Computed values

Task: estimate the r2SCAN result for a lanthanum dopant on an yttrium site in YGe2TaO8 (I-4m2, #119) (1 in 4).
Answer: lattice parameter a 6.825 angstrom, unit cell dimension c 6.230 angstrom, mean dopant–neighbour distance over the 8 closest atoms 2.411 angstrom and atomic volume change ΔΩ/Ω0 1.613 %

Q: What does r2SCAN give for Zn substituting for Hg in CdHgS2 (R3m) (1 in 7)?
A: The lattice parameter a is 4.154 angstrom, the unit cell dimension c is 20.30 angstrom, the mean dopant–neighbour distance over the 4 closest atoms is 2.354 angstrom and the atomic volume change ΔΩ/Ω0 is -2.088 %.

Task: estimate the r2SCAN result for Ag substituting for Ge in LiNbO3-type ZnGeO3 (R3c) (1 in 8).
Answer: lattice parameter a 5.059 angstrom, unit cell dimension c 13.23 angstrom, mean dopant–neighbour distance over the 6 closest atoms 2.082 angstrom and atomic volume change ΔΩ/Ω0 2.607 %

Q: What does r2SCAN give for Nb substituting for Ta (12-fold site) in Ta3B4 (Immm) (1 in 15)?
A: The lattice parameter a is 3.135 angstrom, the b-axis length is 3.287 angstrom, the unit cell dimension c is 14.01 angstrom, the mean dopant–neighbour distance over the 12 closest atoms is 2.463 angstrom and the atomic volume change ΔΩ/Ω0 is 0.106 %.

Task: estimate the r2SCAN result for a selenium dopant on an antimony site (site 2 of 2) in Ga6P3AsSb2 (P3m1, #156) (1 in 6).
Answer: lattice parameter a 4.041 angstrom, unit cell dimension c 19.80 angstrom, mean dopant–neighbour distance over the 4 closest atoms 2.552 angstrom and atomic volume change ΔΩ/Ω0 -0.474 %

Task: estimate the r2SCAN+rVV10 result for Cu substituting for Zn (site 3 of 4) in MgZn2O3 (Amm2) (1 in 8).
Answer: lattice parameter a 4.268 angstrom, b-axis length 3.471 angstrom, unit cell dimension c 17.95 angstrom, mean dopant–neighbour distance over the 5 closest atoms 2.035 angstrom and atomic volume change ΔΩ/Ω0 -0.247 %

Q: What does r2SCAN give for a 2D sheet of HfVS2Te2?
A: The lattice parameter a is 3.606 angstrom, the b-axis length is 6.303 angstrom, the mean nearest-neighbor separation is 2.565 angstrom, the height difference Δz between the highest and lowest atoms is 3.813 angstrom and the average distance d_avg from Te to the 3 nearest atoms is 2.831 angstrom.

Task: estimate the PBEsol result for a chlorine dopant on an oxygen site (5-fold site) in La2Cu2O5 (Cm, #8) (1 in 20).
Answer: lattice parameter a 7.719 angstrom, b-axis length 15.93 angstrom, unit cell dimension c 5.369 angstrom, average nearest-neighbor distance at the doped site 2.297 angstrom and atomic volume change ΔΩ/Ω0 2.982 %

Task: estimate the r2SCAN result for Mg5Rh6P (C2/m).
Answer: lattice parameter a 7.507 angstrom, b-axis length 12.84 angstrom and unit cell dimension c 4.313 angstrom

Task: estimate the r2SCAN result for a copper dopant on a nickel site in Co4NiSi5 (P4/m, #83) (1 in 4) (remark: doubtful: the cells may differ in a second way, such as a distortion that only some of them made, so their differences needn't come from the stated change).
Answer: lattice parameter a 6.323 angstrom, unit cell dimension c 2.647 angstrom, mean dopant–neighbour distance over the 14 closest atoms 2.597 angstrom and atomic volume change ΔΩ/Ω0 0.324 %

Q: What does r2SCAN give for Ti substituting for Si in FeSi (Pm-3m) (1 in 16)?
A: The lattice parameter a is 2.738 angstrom, the mean dopant–neighbour distance over the 8 closest atoms is 2.417 angstrom and the atomic volume change ΔΩ/Ω0 is 1.162 %.

Q: What does r2SCAN give for Cr substituting for In in CdIn2O4 (I41/amd) (1 in 8)?
A: The lattice parameter a is 6.456 angstrom, the unit cell dimension c is 9.122 angstrom, the mean dopant–neighbour distance over the 6 closest atoms is 2.034 angstrom and the atomic volume change ΔΩ/Ω0 is -2.373 %.